- Cs$_7$SbTe$_2$ (space group P2$_1$/m): r²SCAN+rVV10 formation energy from the elements -1.0 eV atom⁻¹
- CuP$_3$Si$_2$ (space group Cc): the study of doping limits (r²SCAN, against HSE06's band edges) Fermi-level limit for hole doping, measured upward from the top of the valence band -0.48 eV, n-type Fermi-level pinning position below the conduction band edge -0.36 eV